DFT results

SiSe2 in P-3m1 (-3% uniaxial strain along [11-20], other dimensions held) was studied in rev-vdW-DF2, where its strain energy per atom equals 10.53 meV/atom and its σ (uniaxial, tension positive) equals -5.302 GPa.